aqueous [Sr(C10H12N2O8)(H2O)3]²⁻, tricapped trigonal prismatic, singlet, ligand bound by 2 amine N and 4 carboxyl O; ligand, in any protonation state: ethylenediaminetetraacetate by ωB97M-V/SMD//B3LYP-D4 with no outer waters -> intrinsic atomic orbital charge on Sr 1.75 e, intrinsic atomic orbital charge on the ethylenediaminetetraacetate ligand -3.72 e, mean intrinsic atomic orbital charge per water ligand -0.01 e, intrinsic atomic orbital charge on the most positive H 0.422 e